1. three-step Ir(MeCp)(COD)/O3/H2 process for thermal ALD of Ir on Ir(211), doses: 10 Pa for 2 s then 100 Pa for 10 s then 100 Pa for 10 s, with 5 s purges, cod: 1,5-cyclooctadiene: a mean-field microkinetic model on RPBE//rev-vdW-DF2 (worse than guessing on published processes) (remark: this model missed its lab check; every site acts as a step edge in the model; the precursor already loosens a ligand as it lands; the model has no sink for the precursor's carbon, so any that stays limits growth; etching; that may be false, as this functional puts deposition too far uphill; etching may be this functional's error) net Ir growth per cycle at 100 °C -6.6e+06 atoms/nm², net Ir growth per cycle at 200 °C -5.8e+06 atoms/nm², net Ir growth per cycle at 300 °C -5.3e+06 atoms/nm², net Ir growth per cycle at 400 °C -4.9e+06 atoms/nm²
2. thermal ALD of IrSi on Si-terminated IrSi(011) (axes b < a < c) from Ir(acac)3, then SiH3N(CH3)2, doses: 10 Pa for 2 s then 100 Pa for 10 s, with 5 s purges, acac: acetylacetonate: a mean-field microkinetic model on optB88-vdW//rev-vdW-DF2 (worse than guessing on published processes) (remark: this model missed its lab check; growth from the precursor alone may be false; the model has no sink for the precursor's carbon, so any that stays limits growth; no growth of IrSi, with solid Si3N4 favoured; that may be false, as this functional puts deposition too far uphill) net Ir growth per cycle at 100 °C 0.00 atoms/nm², net Si growth per cycle at 100 °C 0.00 atoms/nm²